## KYIn2I6 (No. 146), S on the I site (2-fold site), 1 out of 18
vdW-DF2 results
total spin magnetic moment of the cell: 1.003 μB
largest local magnetic moment (spin contribution): 0.250 μB

## MgGaAlO4 (Cm), Zn substituting for Al (6-fold site), 1 in 8
DFT (r2SCAN) results
total spin magnetic moment of the cell: 1 μB
largest local magnetic moment (spin contribution): 0.249 μB

## H6Cu3ZnO6Cl2 (P-3m1), Fe substituting for Cu, 1 in 6
r2SCAN+rVV10 results
total spin magnetic moment of the cell: 9 μB
largest local magnetic moment (spin contribution): 3.721 μB

## BiBO3 (bismuth orthoborate) (No. 14), Hf on the Bi site, 1 out of 8
DFT (PBEsol) results
total spin magnetic moment of the cell: 1 μB
largest local magnetic moment (spin contribution): 0.188 μB